DFT results

| Compound | Symmetry | System | Functional | Remark | Result | experiment |
|---|---|---|---|---|---|---|
| ordered In0.75Al0.25N | Pc | O-for-N substitution (O_N) (site 4 of 4), 1 in every 16 substituted | r²SCAN | - | computed maximum gap around the Fermi energy 0.750 eV; computed energy of the lowest unoccupied state relative to the highest occupied state 0.000 eV | - |
| SrAg2S2 | Fddd | - | OFR2 | - | computed maximum gap around the Fermi energy 2.221 eV; computed energy of the lowest unoccupied state relative to the highest occupied state 2.221 eV | - |
| KBr2Cl | Cm | S-for-Br substitution (S_Br) (3-fold site), 1 in every 16 substituted | DD-r²SCANH | doubtful | computed maximum gap around the Fermi energy 3.438 eV | - |
| LiNbO3-type ZnSnO3 | R3c | Re substituting for Zn, 1 in 8 | r²SCAN+rVV10 | - | computed maximum gap around the Fermi energy 1.375 eV; computed energy of the lowest unoccupied state relative to the highest occupied state 0.671 eV | undoped ZnSnO3 (R3c): band gap 3.4 eV |
| MgBi4O8 | P1 | - | GW (G₀W₀@r²SCAN) | doubtful | computed maximum gap around the Fermi energy 1.707 eV | - |
| lithium cyanide | Pnma | Mg-for-Li substitution (Mg_Li), 1 in every 16 substituted | HSE | - | computed maximum gap around the Fermi energy 6.134 eV; computed energy of the lowest unoccupied state relative to the highest occupied state 0.932 eV; net spin magnetic moment per cell 1 Bohr magnetons; maximum local spin moment 0.057 Bohr magnetons | - |
| Ag3AsS4 | Pmn21 | - | r²SCAN | - | computed maximum gap around the Fermi energy 0.867 eV; computed energy of the lowest unoccupied state relative to the highest occupied state 0.838 eV | - |
| rubidium chlorochromate | P21/c | - | DFT-LDA | - | computed maximum gap around the Fermi energy 2.604 eV; computed energy of the lowest unoccupied state relative to the highest occupied state 2.604 eV | - |
| yttrium orthoscandate | R3 | Pb-for-Sc substitution (Pb_Sc) (site 2 of 2), 1 in every 8 substituted | HSE | - | computed maximum gap around the Fermi energy 3.196 eV; computed energy of the lowest unoccupied state relative to the highest occupied state 1.293 eV; net spin magnetic moment per cell 1 Bohr magnetons; maximum local spin moment 0.187 Bohr magnetons | YScO3 (amorphous): band gap 6.0 eV (film) |
| ordered InSe0.75S0.25 | Pmm2 | - | HSE06+D3(BJ) | - | computed maximum gap around the Fermi energy 1.269 eV; computed energy of the lowest unoccupied state relative to the highest occupied state 1.269 eV | - |
| ordered Sb2S0.5Te2.5 | Pm | As-for-Te substitution (As_Te) (site 2 of 5), 1 in every 20 substituted | HSE06+D3(BJ) | - | computed maximum gap around the Fermi energy 0.551 eV; computed energy of the lowest unoccupied state relative to the highest occupied state 0.000 eV | - |
| Pb2Ti3O8 | P-1 | Sb-for-Pb substitution (Sb_Pb), 1 in every 4 substituted | HSE | - | computed maximum gap around the Fermi energy 1.866 eV; computed energy of the lowest unoccupied state relative to the highest occupied state 1.502 eV; net spin magnetic moment per cell 1 Bohr magnetons; maximum local spin moment 0.653 Bohr magnetons | - |